Computed values

Calculations on Ba8Pd8O23 (space group P-1, triclinic) with r2SCAN+U yield a calculated density of 6.42 g/cm3 and a ΔE vs. competing phases of 30 meV/atom.
With r2SCAN, we obtain for Hf9Si8N16 (space group P-31m) a calculated density of 8.28 g/cm3, a ΔE vs. competing phases of 126 meV/atom, an energy of cohesion of 6.59 eV per atom and a DOS(EF) of 0.07 per eV per atom.